Calculated properties

HSE06 on r²SCAN geometries gives an In atom (bonded to 6 O; 2.91 Å from the defect) at interstitial H (charge -1; as a hydroxyl; nearest metals Zn at 2.5 Å, In at 2.6 Å, In at 2.8 Å, In at 2.9 Å and In at 2.9 Å) in amorphous In-Zn oxide (In:Zn = 5:1) (remark: such values missed their lab check, which had only other elements; a learned potential made the glass; it may ionize in a larger cell; metals trap two of the electrons, and in HSE06 such forms are almost never as stable as charge +1; includes a lasting rearrangement of the glass) a QCC C_Q for In-115 of -180 MHz.